Simulation summary

When Cu₂HgSiSeS₂Te (#8) (-1.5% uniaxial strain along [100], other dimensions held) is calculated with DFT-r2SCAN, the lowest zone-centre optic mode frequency (negative when imaginary) is 18.86 cm⁻¹.
We ran r2SCAN+D3(BJ) on RaMgPH (#156) (+1% biaxial strain in the (0001) plane) and found that its volume is 22.7 Å3/atom.
When ordered Ta₀.₅Nb₀.₅ (#227) is calculated with BEEF-vdW, the DOS near E_F (about ±0.2 eV) is 1.452 states/eV per atom, the Fermi-surface average of v_F is 5.250 10⁵ m/s, the shear modulus (VRH average) is 52.07 GPa, the isotropic Young's modulus in the Voigt–Reuss–Hill (VRH) scheme is 142.7 GPa, the elastic stiffness constant C11 is 258.8 GPa and the elastic stiffness constant C12 is 144.8 GPa.
When Ca₂RhAl₃ (#166) is calculated with MACE-MPA-0 (machine-learned potential), the E_f is -0.51 eV/atom.
We ran PET-OMat-S (machine-learned potential) on PtPdIn (#12) (remark: without LO-TO splitting) and found that its highest phonon wavenumber at q = 0 (without LO–TO splitting) is 177 cm⁻¹.
We ran PET-OMat-S (machine-learned potential) on Ga₃Al₂Bi₃Sb₂ (#5) and found that its volume is 32.2 Å3/atom.
When Ba₃Y (#25) is calculated with DFT (LDA), the volume is 44.1 Å3/atom.
We ran mBEEF on BaRh₃B₂ (#191) (-1% biaxial strain in the (0001) plane) and found that its DOS near E_F (about ±0.2 eV) is 0.295 states/eV per atom, its E_strain is 3.752 meV/atom and its mean in-plane stress σ_∥ (positive = tensile) is -4.189 GPa.
When NbMo2C2 (R-3m) is calculated with PET-OMAD-S (machine-learned potential), the elastic stiffness constant C44 is 25.44 GPa, the Poisson's ratio (Hill) is 0.388, the speed of sound (longitudinal, polycrystalline) is 6.309 km s⁻¹, the polycrystalline transverse sound velocity is 2.695 km s⁻¹ and the elastic Debye temperature θ_D is 398.5 K.
When Nb₂V₃Al (#166) (-1.2% biaxial strain in the (11-20) plane) is calculated with PET-OMAD-S (machine-learned potential) (remark: without LO-TO splitting), the highest phonon wavenumber at q = 0 (without LO–TO splitting) is 458 cm⁻¹.
When KAgF₂ (#166) is calculated with r2SCAN+D4, the theoretical electronic band gap is 2.87 eV.
We ran SevenNet-0 (machine-learned potential) on InGa₃P₃Sb (#156) and found that its volume is 24.1 Å3/atom.